Q: What does r2SCAN+rVV10 give for the band of the N-C stretch of CH2 bonded to C and N (mixed with the N-C stretch of CH3 bonded to N; skeletal bend at Hf bonded to three N and O; one mode per cell) at the reacting site after the step O-H* + Hf(NEtMe)4 → O-Hf(NEtMe)3* + HNEtMe on Si(100)-(2×1) surface made up of H–Si–Si–OH dimers with all OH groups on one side of the row (1.2 nm² per periodic cell) (remark: the product may have lower forms)?
A: The harmonic vibrational frequency is 1159 cm-1.